formula  symmetry  case  theory  result
SnCu2Au2Sb  I4mm, No. 107  -  PBEsol  DOS near E_F (about ±0.2 eV) 0.311 states/eV per atom; G_H 30.63 GPa; Hill-averaged Young's modulus 84.05 GPa; C11 148.3 GPa; C12 69.23 GPa; C13 99.25 GPa
GaZrSc2C  P4/mmm, No. 123  keeping the Sc2TiGaC lattice  SCAN  DOS near E_F (about ±0.2 eV) 0.353 states/eV per atom
Zr2SiN  R-3m, No. 166  keeping the Zr2AlN lattice  LDA  DOS near E_F (about ±0.2 eV) 0.435 states/eV per atom; avg. Fermi velocity v_F 5.991 10⁵ m/s
ScRh2NiB  P4/mmm  +3% biaxial strain in the (110) plane, other dimensions held  r2SCAN  DOS near E_F (about ±0.2 eV) 0.065 states/eV per atom; energy relative to the unstrained structure 30.86 meV per atom; avg. in-plane stress (+ = tension) 11.83 GPa